DFT results

Task: estimate the GGA-PBE result for tetragonal lanthanum silver titanium oxide LaAgTi₂O₆ in P4/mmm, #123 ((001)-plane biaxial strain: +1.2%).
Answer: lattice constant a 3.938 Å, lattice constant c 7.825 Å, density 5.999 g/cm³, mean distance to the nearest neighbour 2.108 Å, shortest distance from Ag to its first shell of neighbours 2.785 Å and longest distance from Ag to its first shell of neighbours 2.893 Å

Task: estimate the r²SCAN result for orthorhombic magnesium manganese(III) oxide (MgMn₂O₄) in Fddd, #70.
Answer: largest spin moment on one atom 3.710 μB